Computed values

| Compound | Space group | Functional | Remark | Formation energy per atom [eV per atom] |
|---|---|---|---|---|
| WMoS4 | C2/m, monoclinic | DFT-LDA | doubtful: it includes the strain energy of another functional's geometry | -1.05 |
| Al3Ga2 | C2/m, monoclinic | DFT (PBE) | - | 0.03 |